DFT results

We ran DFT-r2SCAN on Li3MgSn4 (Im-3m, cubic) and found that its mass per unit volume is 5.07 g cm⁻³, its decomposition energy (negative if stable) is 60 meV atom⁻¹, its E_coh per atom is 2.65 eV atom⁻¹ and its Fermi-level density of states is 0.30 per eV per atom.
We ran r2SCAN+D4 on Hg7Br4 (P2/m, monoclinic) and found that its mass per unit volume is 8.10 g cm⁻³.
We ran DFT-r2SCAN on Ce5Ru3Al2 (I213) and found that its mass per unit volume is 7.77 g cm⁻³, its decomposition energy (negative if stable) is 37 meV atom⁻¹ and its E_coh per atom is 5.08 eV atom⁻¹.
We ran DFT-PBEsol on IrGa3 (P4_2/mnm, tetragonal) and found that its mass per unit volume is 9.58 g cm⁻³ and its Fermi-level density of states is 0.05 per eV per atom.
When Na5CaSnSb (Pmm2, orthorhombic) is calculated with r2SCAN+rVV10, the mass per unit volume is 3.05 g cm⁻³ and the E_coh per atom is 2.24 eV atom⁻¹.
When Sr2OsH6 (Fm-3m) is calculated with r2SCAN+rVV10, the mass per unit volume is 5.67 g cm⁻³, the decomposition energy (negative if stable) is -184 meV atom⁻¹ and the E_coh per atom is 3.62 eV atom⁻¹.
When TaRhSi (Pnma) is calculated with DFT-r2SCAN, the mass per unit volume is 11.92 g cm⁻³, the decomposition energy (negative if stable) is -150 meV atom⁻¹, the E_coh per atom is 6.91 eV atom⁻¹ and the Fermi-level density of states is 0.17 per eV per atom.
When Zr3Os2Pt (P-3m1) is calculated with DFT-PBE, the mass per unit volume is 13.00 g cm⁻³, the decomposition energy (negative if stable) is 117 meV atom⁻¹, the E_coh per atom is 7.44 eV atom⁻¹ and the Fermi-level density of states is 0.70 per eV per atom.
We ran rev-vdW-DF2 on CaPbBr4 (P2_12_12, orthorhombic) and found that its mass per unit volume is 4.55 g cm⁻³ and its decomposition energy (negative if stable) is 25 meV atom⁻¹.
We ran optB86b-vdW on HfZrAsI2 (P3m1, trigonal) and found that its mass per unit volume is 7.26 g cm⁻³ and its Fermi-level density of states is 0.30 per eV per atom.
We ran DFT-PBE on Pt3B2 (R-3c) and found that its mass per unit volume is 16.14 g cm⁻³, its decomposition energy (negative if stable) is 11 meV atom⁻¹, its E_coh per atom is 6.04 eV atom⁻¹ and its Fermi-level density of states is 0.14 per eV per atom.
When RbPbF3 (R3m, rhombohedral) is calculated with DFT-r2SCAN, the mass per unit volume is 5.37 g cm⁻³, the decomposition energy (negative if stable) is 51 meV atom⁻¹ and the E_coh per atom is 3.90 eV atom⁻¹.